Simulation summary

When In substituting for Ge (next to 3 Se) in a sheet of Ge3SSeTe (1 in 12) is calculated with DFT-LDA (remark: doubtful: it includes the strain energy of another functional's geometry), the energy of substitution is -0.5 eV.